First-principles data

HfZr2TiTe8 [P2/m, #10], 2D sheet, 2-layer stack by rVV10 → work function 5.01 eV
CuInSn [P42/mmc, #131], (101) surface plane, film 7.3 angstroms in thickness by r2SCAN+SOC → work function 4.24 eV
Fe3Co2 [P4/mmm, #123], (110) surface plane, film 7.9 angstroms in thickness by GAM → work function 4.56 eV
Ca3PdCu, (010)-oriented slab, roughly 8 angstroms thick, using the ordered phase's crystallographic axes by DFT-r2SCAN → work function 2.92 eV
HfIrGe [Pnma, #62], (100) surface plane, film 12.9 angstroms in thickness by DFT (LDA) → work function 3.69 eV
IrRh2Zn [I4/mmm], (100) surface, 5.7 Å film by DFT (LDA) → work function 5.49 eV
Ag4Cu, (0001)-oriented slab, ~11 Å slab cut parallel to {111} of the cubic parent structure, with Li occupying the outermost Ag sites by DFT-HSE06 (remark: doubtful) → work function 3.63 eV
Co3PdNi [R3m, #160], (11-20) surface plane, film 8.9 angstroms in thickness by DFT-r2SCAN → work function 4.45 eV
Y2Cu2Ga [Cmmm, #65], (100) surface plane, film 8.1 angstroms in thickness by SG4 → work function 3.39 eV
ZrRh5Al4, (101)-oriented slab, thickness ≈ 9 Å, indices referred to the ordered cell, Ga substituted for the outermost Al by DFT-r2SCAN → work function 3.93 eV
Co3Pt3Ni2 [Immm], (100) surface, 5.4 Å film by DFT-r2SCAN → work function 4.83 eV
Au3InSb2 [I4/mmm], (110) surface, 5.6 Å film by DFT-r2SCAN → work function 4.50 eV
Sc4TiIr5 [P4/mmm, #123], (110) surface plane, film 8.7 angstroms in thickness by r2SCAN+D3(BJ) → work function 4.24 eV
ZrAuIn [F-43m], (110) surface, 11.3 Å film by DFT-r2SCAN → work function 4.13 eV
TbAu2Si2 [I4/mmm], (100) surface, 4.2 Å film by DFT-PBEsol → work function 4.36 eV
hexagonal magnesium diboride, (10-11) surface plane, film 8.5 angstroms in thickness by rMS-RPBEl → work function 3.28 eV
Ca4In3 [R-3, #148], (11-20) surface plane, film 14.5 angstroms in thickness by optPBE-vdW → work function 3.12 eV
NbMo2Se6, neutral selenium vacancy (next to 1 Mo and 2 Nb) in a sheet, supercell of 27 atoms by DFT-PBEsol (remark: doubtful) → work function 5.33 eV
TiPd2In [Fm-3m, #225], (110) surface plane, film 6.7 angstroms in thickness by r2SCAN+rVV10+SOC → work function 4.39 eV
Ag2RhBr6 [P-31m], sheet, 1 layer by DFT (LDA) (remark: doubtful) → work function 6.29 eV
RuCo2PtAl4, (11-20)-oriented slab, roughly 8 Å in thickness, corresponding to a {110} face of the cubic parent by DFT-HSE06 → work function 4.81 eV
UCo [I213], (110) surface, 4.4 Å film by SOGGA → work function 3.49 eV
Ti2FePt [P4/mmm, #123], (110) surface plane, film 8.1 angstroms in thickness by DFT-HSE06 → work function 4.30 eV
Rb4IrO4 [C2/m, #12], (010) surface plane, film 9.7 angstroms in thickness by DFT-PBEsol → work function 2.99 eV